RPBE//rev-vdW-DF2 run on Mo(cyclo[CCHCHCHCHCH])(CO)3 adsorbed on Mo(110) precovered with 11.4 O per nm², lateral cell area: 1.75 nm² (remark: the same calculation in rev-vdW-DF2 missed its lab check on clean surfaces; the layer has a lower arrangement that the search missed) finished: formation energy relative to Mo(s), CH4(g), H2O(g) and H2(g) = 14.75 eV, E_ads − E_ads(clean surface), positive if weaker = 3.59 eV